DFT results

Compound, Space group, observed, Theory, Formation energy per atom [eV per atom]
Nb4Ta4Mn4MgO24, P1, -, HSE06 hybrid DFT, -2.6
InGa3N4, P-43m, -, HSE06 hybrid DFT, -0.3
inverse trirutile Cr2WO6, P42/mnm, -, HSE06 hybrid DFT, -2.3
ZrGa5ZnN7, P2_1, -, r2SCAN meta-GGA, -0.7
In3LaTe6, P4/ncc, -, r2SCAN+rVV10, -0.7
Ge4Se3S, R3m, -, r2SCAN+rVV10, -0.2
ZrOs2Si2, I4/mmm, -, r2SCAN meta-GGA, -0.7
Mn3Si, I4/mmm, Mn3Si (Fm-3m): formation enthalpy = -0.268 eV/atom (298 K), r2SCANh, -0.1
Re2BaP2, I4/mmm, -, r2SCAN meta-GGA, -0.6
MnPaU3N8, I4mm, -, r2SCAN meta-GGA, -1.5
Al2Ca4Si2O11, C2, -, r2SCAN meta-GGA, -3.3
Cu2HfSi2, I4/mmm, -, MS2, -0.3
InHgPSe, R3m, -, r2SCAN+rVV10, -0.3
CO2TeF6, Cmmm, -, r2SCAN+rVV10, -2.0
cubic double perovskite BYNO, -, -, r2SCAN meta-GGA, -3.4
HfZr7Si10Se2, Amm2, -, r2SCAN meta-GGA, -0.9
MgZnAlO5B, Pmc2_1, -, r2SCAN meta-GGA, -2.7
Al2Ru2Si, I4/mmm, -, r2SCAN meta-GGA, -0.7
FeCo5Rh2, Amm2, -, r2SCAN meta-GGA, 0.0
AlSc3N4, R-3m, -, HSE06 hybrid DFT, -1.8
Mo6Ta9CsN18, P-62m, -, r2SCAN+rVV10, -1.0
Si2BC2P, Cmc2_1, -, r2SCAN+rVV10, -0.2
Pd3Rh2Fe5, C2/m, -, r2SCAN meta-GGA, -0.1
La3PbSb4Se4S8, P1, -, r2SCAN+rVV10, -1.1